Calculated properties

Within CCSD(T)//ωB97X-D3(BJ), the electron-impact fragmentation of Al(SiH3)Cl gas into the positive ion AlCl⁺ and the negative ion SiH3⁻ (remark: not checked against measurements) is found to have a thermochemical threshold Eth(0 K) of 8.85 eV.